Simulation summary

Sc5Pd4Zn intermetallic (P4/mmm, No. 123), neutral zinc vacancy (V_Zn), 40-atom supercell; SOGGA; electronic density of states near the Fermi level (within about 0.4 eV): 0.770 states/eV per atom
HfWSi2C4 (P3m1, No. 156), gallium dopant on a silicon site (Ga_Si) (site 1 of 2), 1 out of 8; DFT (PBEsol); electronic density of states near the Fermi level (within about 0.4 eV): 0.344 states/eV per atom
TaMo3Se6Te2 (P-6m2, No. 187); rVV10 (remark: doubtful: the cell's symmetry or starting geometry may have kept it from a lower structure); electronic density of states near the Fermi level (within about 0.4 eV): 0.282 states/eV per atom
Si7C5 (Pm), neutral Si vacancy (site 7 of 7), 24-atom cell; r2SCAN meta-GGA; electronic density of states near the Fermi level (within about 0.4 eV): 0.142 states/eV per atom
TaMn4Ru intermetallic (F-43m, No. 216), copper dopant on a ruthenium site (Cu_Ru), 1 out of 4; r2SCAN meta-GGA (remark: doubtful: the average over energy may be far from the value at the Fermi level itself, and can even change the other way); electronic density of states near the Fermi level (within about 0.4 eV): 1.160 states/eV per atom
MgV2O4 (magnesium vanadium oxide) (I41/amd, No. 141); HSE06 hybrid DFT (remark: not the ground state; doubtful: the cell's symmetry or starting geometry may have kept it from a lower structure); electronic density of states near the Fermi level (within about 0.4 eV): 0.015 states/eV per atom
Zn2In3 (P63/mmc); r2SCAN+D3(BJ)-ATM+SOC; electronic density of states near the Fermi level (within about 0.4 eV): 0.352 states/eV per atom
Nb2MoSi2 (niobium molybdenum silicide) (P4/mbm, No. 127); r2SCAN-L; electronic density of states near the Fermi level (within about 0.4 eV): 0.623 states/eV per atom
Sc4TiAs5 (scandium titanium arsenide) (I4/m, No. 87), neutral scandium vacancy (V_Sc), 40-atom supercell; r2SCAN+rVV10; electronic density of states near the Fermi level (within about 0.4 eV): 0.223 states/eV per atom
GdNiO3 (gadolinium nickel oxide) (R-3c, No. 167), nitrogen dopant on an oxygen site (N_O), with 16.7% nitrogen; DFT (PBEsol); electronic density of states near the Fermi level (within about 0.4 eV): 0.460 states/eV per atom; spin polarization ratio near the Fermi energy: 11.83 %; largest local magnetic moment (spin contribution): 6.843 μB
Y2HfC3 (yttrium hafnium carbide) (C2/m, No. 12); r2SCAN meta-GGA; electronic density of states near the Fermi level (within about 0.4 eV): 0.593 states/eV per atom
TiSe2 (titanium selenide) (C2/m, No. 12), tantalum dopant on a titanium site (Ta_Ti), 1 out of 12; optPBE-vdW; electronic density of states near the Fermi level (within about 0.4 eV): 0.399 states/eV per atom
Sr2Au6AgZn intermetallic (C2/m, No. 12), neutral strontium vacancy (V_Sr), 30-atom supercell; DFT (PBEsol); electronic density of states near the Fermi level (within about 0.4 eV): 0.343 states/eV per atom
ordered Hf0.5Zr0.5V2 (F-43m, No. 216), neutral hafnium vacancy (Vac_Hf), 24-atom supercell; HSEsol; electronic density of states near the Fermi level (within about 0.4 eV): 0.935 states/eV per atom
Ag11CuSn3Sb (silver copper tin antimonide) (Pmm2, No. 25); r2SCAN meta-GGA; electronic density of states near the Fermi level (within about 0.4 eV): 0.255 states/eV per atom
Sr3Ag2Zn2P4 (strontium silver zinc phosphide) (P-3m1, No. 164), selenium dopant on a phosphorus site (Se_P) (4-fold site), 1 out of 16; vdW-DF-C09; electronic density of states near the Fermi level (within about 0.4 eV): 0.159 states/eV per atom